Calculated properties

1. monoclinic LaYMn2Si4 (lanthanum yttrium manganese silicide) [Pm, no. 6]: r2SCAN meta-GGA net magnetization 0.00 Bohr magnetons per atom
2. triclinic KOs2O6 (potassium osmium oxide) [P-1, no. 2]: r2SCAN meta-GGA net magnetization 0.00 Bohr magnetons per atom
3. rhombohedral LiCr3Cl8 (lithium chromium chloride) [R-3m, no. 166]: r2SCAN+U+rVV10 net magnetization 0.92 Bohr magnetons per atom
4. orthorhombic La4As2P [Cmcm, no. 63]: r2SCAN+rVV10 net magnetization 0.00 Bohr magnetons per atom
5. monoclinic Na2CuFeF7 (sodium copper iron fluoride) [Cc, no. 9]: r2SCAN+U net magnetization 0.00 Bohr magnetons per atom
6. C15 TaCo2 [Fd-3m, no. 227]: r2SCAN meta-GGA net magnetization 1.04 Bohr magnetons per atom
7. monoclinic Ru2Br3Cl3 [Pm, no. 6]: r2SCAN+rVV10 net magnetization 0.09 Bohr magnetons per atom
8. orthorhombic Mn-Fe-Ga compound MnFe6Ga6 [Immm, no. 71]: r2SCAN meta-GGA net magnetization 1.31 Bohr magnetons per atom
9. orthorhombic AcPuO5 (actinium plutonium oxide) [Immm, no. 71]: r2SCAN meta-GGA net magnetization 0.00 Bohr magnetons per atom
10. tetragonal YCrMnSi2 (yttrium chromium manganese silicide) [I-4m2, no. 119]: r2SCAN meta-GGA net magnetization 0.06 Bohr magnetons per atom
11. monoclinic Hf-Ti-In compound Hf3Ti2In4 [C2/m, no. 12]: r2SCAN meta-GGA net magnetization 0.00 Bohr magnetons per atom
12. monoclinic C9H4FeN2O4 [P2_1/c, no. 14]: r2SCAN+rVV10 net magnetization 0.00 Bohr magnetons per atom
13. monoclinic Li3Mn2FeO6 (lithium manganese iron oxide) [C2/m, no. 12]: r2SCAN+U net magnetization 0.00 Bohr magnetons per atom
14. monoclinic Li3Mn2HfSe6 (lithium manganese hafnium selenide) [C2/m, no. 12]: r2SCAN meta-GGA net magnetization 0.75 Bohr magnetons per atom
15. orthorhombic Sr2Ni2GeN [Immm, no. 71]: r2SCAN meta-GGA net magnetization 0.19 Bohr magnetons per atom
16. hexagonal Na6MnO4 (sodium manganese oxide) [P6_3mc, no. 186]: r2SCAN+U net magnetization 0.45 Bohr magnetons per atom
17. orthorhombic Mn-Pd-Zn compound MnPd8Zn2 [Immm, no. 71]: r2SCAN meta-GGA net magnetization 0.44 Bohr magnetons per atom
18. monoclinic W-Fe-Ni compound WFe2Ni2 [C2/m, no. 12]: r2SCAN meta-GGA net magnetization 1.05 Bohr magnetons per atom
19. tetragonal Fe-Pd-Pt-Cu compound Fe2PdPt4Cu [P4mm, no. 99]: r2SCAN meta-GGA net magnetization 0.96 Bohr magnetons per atom
20. monoclinic CuCoMnTe3 (copper cobalt manganese telluride) [P2_1/m, no. 11]: r2SCAN+rVV10 net magnetization 0.28 Bohr magnetons per atom
21. monoclinic C6H18Cl4P2Re [P2_1/c, no. 14]: r2SCAN+rVV10 net magnetization 0.10 Bohr magnetons per atom
22. Pb3Mn5V2O16 [P-3m1]: r2SCAN+U net magnetization 0.73 Bohr magnetons per atom
23. tetragonal Hf-Co-Zn compound Hf3Co2Zn [P4/mmm, no. 123]: r2SCAN meta-GGA net magnetization 0.00 Bohr magnetons per atom
24. monoclinic NiCo2Se4 [C2/m, no. 12]: r2SCAN meta-GGA net magnetization 0.00 Bohr magnetons per atom